Computed values

SnRhZr10Sb4 (space group I422) by r²SCAN => bulk modulus 121 GPa
Nb2MgB2 (space group P4/mbm) by r²SCAN => bulk modulus 181 GPa
Mn3BeO4 (space group I-42m) by r²SCAN+U => bulk modulus 140 GPa
TaNi4CuZn3Ga (space group R3m) by r²SCAN => bulk modulus 173 GPa